Measurements on CdSe (P63mc) find a density of 5.74 g/cm³ (300 K) and a cohesive energy of 2.46 eV per atom (Born-Haber cycle).
Task: estimate the r2SCAN+rVV10 result for trigonal cadmium selenide (CdSe) (space group P3221).
Answer: crystal density 6.57 g/cc, formation energy ΔE_cp relative to the most competing phases 61 meV per atom and cohesive energy 2.68 eV per atom

Task: estimate the DFT-r2SCAN result for hexagonal MgBC (space group P-6m2) (spin polarization neglected).
Answer: crystal density 3.01 g/cc, cohesive energy 5.18 eV per atom and density of states at the Fermi level 0.158 per eV per atom

Q: What does DFT-r2SCAN give for Er2FeGa8 (space group P4/mmm)?
A: The crystal density is 8.13 g/cc, the formation energy ΔE_cp relative to the most competing phases is 10 meV per atom and the density of states at the Fermi level is 0.32 per eV per atom.

Task: estimate the r2SCAN+rVV10 result for orthorhombic Sr2SnSe4 (space group Ama2).
Answer: crystal density 4.81 g/cc, formation energy ΔE_cp relative to the most competing phases 13 meV per atom and cohesive energy 4.14 eV per atom

Q: What does DFT-r2SCAN give for hexagonal Ti2PdN (space group P63/mmc)?
A: The crystal density is 7.09 g/cc, the formation energy ΔE_cp relative to the most competing phases is 53 meV per atom, the cohesive energy is 5.81 eV per atom and the density of states at the Fermi level is 0.78 per eV per atom.

Task: estimate the DFT-r2SCAN result for Ba2Pd7 (space group R-3m).
Answer: crystal density 9.38 g/cc, formation energy ΔE_cp relative to the most competing phases -2 meV per atom, cohesive energy 4.11 eV per atom and density of states at the Fermi level 0.73 per eV per atom

Task: estimate the DFT-PBEsol result for cubic Sc3TlB (space group Pm-3m).
Answer: crystal density 5.85 g/cc, formation energy ΔE_cp relative to the most competing phases 99 meV per atom and density of states at the Fermi level 0.93 per eV per atom

Task: estimate the DFT-r2SCAN result for rhombohedral DyZnPO (space group R-3m).
Answer: crystal density 6.98 g/cc and formation energy ΔE_cp relative to the most competing phases -44 meV per atom

Q: What does DFT-r2SCAN give for cubic V4W3Al (space group Im-3m)?
A: The crystal density is 11.32 g/cc, the formation energy ΔE_cp relative to the most competing phases is 27 meV per atom, the cohesive energy is 5.93 eV per atom and the density of states at the Fermi level is 0.35 per eV per atom.

Q: What does DFT (LDA) give for trigonal YZr2N3 (space group P-3m1)?
A: The crystal density is 7.08 g/cc, the formation energy ΔE_cp relative to the most competing phases is 4 meV per atom and the density of states at the Fermi level is 0.26 per eV per atom.

Q: What does r2SCAN+D4 give for monoclinic SbB15Se16 (space group Cm) (spin polarization neglected)?
A: The crystal density is 4.64 g/cc.

Task: estimate the r2SCAN+U result for triclinic Ba15Cu8ScO24 (space group P1).
Answer: crystal density 6.11 g/cc and formation energy ΔE_cp relative to the most competing phases 43 meV per atom